Calculated properties

gas-phase protolysis Pt(CH3)Cp(OH)2 + H2O → PtCp(OH)3 + CH4 / ωB97X-D3(BJ) / Pt-O distance (new bond in the first product): 1.97 Å / Pt-O Mayer bond order (new bond in the first product): 0.83 / Hirshfeld charge on the Pt in the first product: 0.65 e / H-C distance (new bond in the second product): 1.10 Å / H-C Mayer bond order (new bond in the second product): 1.00